YScO2Se [P21/m], electrons | r²SCAN+SOC | 600 K Seebeck coefficient when doped to 1e+18 carriers per cubic centimeter -618 μV/K | 600 K Seebeck coefficient when doped to 1e+19 carriers per cubic centimeter -420 μV/K | 600 K Seebeck coefficient when doped to 1e+20 carriers per cubic centimeter -230 μV/K | 600 K Seebeck coefficient when doped to 1e+21 carriers per cubic centimeter -81 μV/K